Simulation summary

According to r²SCAN+D3(BJ)-ATM, C5H6N2S5 (P-1) has a volume of 14.1 Å³/atom.
According to r²SCAN, MgSnPb2Te4 (R-3m) has a volume of 32.1 Å³/atom.
According to HSE06, HgPbSe2 (R-3m) (remark: doubtful: it includes the strain energy of another functional's geometry) has an energy relative to the P3m1 structure of 80.79 meV/atom.
According to PET-OMat-S (machine-learned potential), Nb4Mo2Si3Ge (Imma) has an energy of formation of -0.48 eV/atom.
According to HSE06, MoNb2O8 (Cmm2) ((001) in-plane biaxial strain of +2%) has a longest distance from O to its first shell of neighbours of 2.256 Å and a strain normal to the (001) plane of -0.844 %.
At the SevenNet-l3i5 (machine-learned potential) level, CuLu2O4 (I4/mmm) shows a shear modulus (Hill average) of 55.77 GPa, a Young's modulus (Hill average) of 149.9 GPa, an elastic constant C11 of 332.2 GPa, an elastic constant C12 of 190.9 GPa, an elastic constant C13 of 45.57 GPa and an elastic constant C33 of 261.6 GPa.
According to r²SCAN, Fe6CoNi3 (P4mm) (remark: doubtful: it includes the strain energy of another functional's geometry) has an energy of formation of -0.03 eV/atom.
According to PBEsol, LuCa3NP2 (Immm) (remark: doubtful: the gap is so narrow that the bands may be inverted) has a hole mass (harmonic mean over directions) of 0.245 m_e.
At the r²SCAN level, Li2MgSiS2Se2 (Pm) (Pm ordered phase, 58% dissimilar pairs) shows a mean electron mass of 0.44 m_e.
According to MACE-MPA-0 (machine-learned potential), CuZrP2 (P4/nmm) has an energy of formation of -0.79 eV/atom.
At the PET-OMat-S+D3(BJ) (machine-learned potential) level, BeZnTe2 (P-4m2) (-1.5% biaxial strain in the (001) plane) shows an energy relative to the unstrained cell of 2.745 meV/atom and a mean in-plane stress, positive in tension of -1.222 GPa.
At the r²SCAN level, IrZrLiSi (F-43m) shows a hole mass (harmonic mean over directions) of 0.657 m_e, a shear modulus (Hill average) of 79.24 GPa, a Young's modulus (Hill average) of 205.4 GPa, an elastic constant C11 of 242.5 GPa and an elastic constant C12 of 130.8 GPa.
At the LDA level, Sn7Ir2Ca (I4/mmm) shows a calculated band gap of 0.00 eV.
According to r²SCAN, PtRh2Mg6 (P-3m1) ((0001) in-plane biaxial strain of +1%) has a reflectance at 589 nm of 54.45 %, a refractive index at 589 nm of 2.225, an extinction coefficient at 589 nm of 3.023, a refractive index at 193 nm of 0.956 and an extinction coefficient at 193 nm of 1.612.
According to PBEsol+DMFT, Ti6C3S2 (C2/m) ((100) in-plane biaxial strain of +2%) has a largest lasting moment of a d shell in the paramagnet of 0.093 μB, a largest instantaneous moment of a d shell of 1.561 μB and a mass enhancement of the quasiparticles of 1.143.
At the r²SCAN level, Sr5CaCd4 (P4/mmm) shows an energy of formation of -0.28 eV/atom.
At the r²SCAN level, MnRu2 (P-3m1) (at the lattice parameters of Fe2Mn) (remark: doubtful) shows an orbital moment of the most magnetic element of 0.039 μB.
At the PET-OMAD-S (machine-learned potential) level, ordered CuSn0.5Si0.5P2 (Ama2) shows a highest zone-centre vibration of the computed cell of 467.9 cm⁻¹ and an energy relative to the I-4 order of 8.674 meV/atom.
At the HSE06 level, Ba6Tc2N6O (R-3) shows an energy of formation of -0.90 eV/atom.
At the PET-OMat-S (machine-learned potential) level, Ga3Ir3Fe3Ti2Hf (Imm2) shows a shear modulus (Hill average) of 96.57 GPa, a Young's modulus (Hill average) of 249.4 GPa, a Poisson's ratio (Hill average) of 0.291, a longitudinal speed of sound in a polycrystal of 5.191 km/s, a transverse speed of sound in a polycrystal of 2.817 km/s and an elastic Debye temperature of 388.6 K.
According to r²SCAN+D3(BJ), ordered GaSe0.5S0.5 (P-6m2) has an energy of formation of -0.74 eV/atom.
At the PBE level, Fe2Rh3Au2P (Pbam) shows a volume of 14.6 Å³/atom.
According to r²SCAN, Zn3BeSe4 (P-43m) has a mean electron mass of 0.16 m_e.
At the r²SCAN+SOC level, L12 Co3Pt ((110) in-plane biaxial strain of -0.8%) shows a calculated band gap of 0.00 eV.